Cl at the Σ3 (112)[1-10] symmetric tilt grain boundary in fcc Cu, 1.6 solute atoms per nm² | r²SCAN (remark: this method missed its lab check) | segregation energy from its most stable site in bulk Cu (negative if bound) (most stable site): -0.67 eV